{"formula": "sodium lithium carbide (Na3LiC4)", "sg": "Pmm2, no. 25", "xc": "PBE", "remark": "doubtful: the cell and its end members may not have kept one structure", "mixing energy relative to LiC and NaC in the Immm structure [meV atom⁻¹]": 36.80}
{"formula": "NaLiC2", "sg": "Imm2", "xc": "r2SCAN", "mixing energy relative to LiC and NaC in the Immm structure [meV atom⁻¹]": 58.47}
{"formula": "sodium lithium carbide (Na5LiC6)", "sg": "Imm2, no. 44", "xc": "optB88-vdW", "remark": "doubtful: it includes the strain energy of another functional's geometry", "mixing energy relative to LiC and NaC in the Immm structure [meV atom⁻¹]": 24.27}